Computed values

Crystal; Symmetry; System; Theory; Result
wurtzite GaN; -; substitutional Be on the Ga site complexed with substitutional Mn on the Ga site, charge +1, spin 1, about Cs symmetry, nucleus: Ga with 4 N at 1.93 to 2.03 Å, 3.22 Å from the atom with the most spin, mean of 2 alike; HSE06; "⁶⁹Ga quadrupole coupling constant 22.9 MHz; ηQ 0.16; spin density integrated over the atom's Voronoi cell 0.007 electrons; local s-channel spin population (PAW-sphere projection) 0.003 electrons; atomic p spin population ρp (PAW sphere) 0.005 electrons"
monoclinic Ga₂O₃; -; substitutional Ca on the Ga site complexed with substitutional In on the Ga site, charge +1, spin 1, on the Ga site with 6 O at a mean 2.00 Å and the Ga site with 6 O at a mean 2.00 Å, about C1 symmetry, nucleus: Ga with 6 O at 1.92 to 2.08 Å, 2.08 Å from the atom with the most spin; DD-PBE0 on HSE06 geometries; "⁶⁹Ga quadrupole coupling constant 18.7 MHz; spin density integrated over the atom's Voronoi cell -0.005 electrons"
alpha-Al₂O₃; R-3c; substitutional Ga on the Al site complexed with substitutional N on the O site, charge 0, spin 1/2, about C1 symmetry, nucleus: Ga with 1 N at 1.89 Å and 5 O at 1.90 to 2.09 Å, part of the defect, 1.89 Å from the atom with the most spin; r²SCAN on HSE06 geometries; "⁶⁹Ga quadrupole coupling constant -24.2 MHz; spin density integrated over the atom's Voronoi cell 0.001 electrons"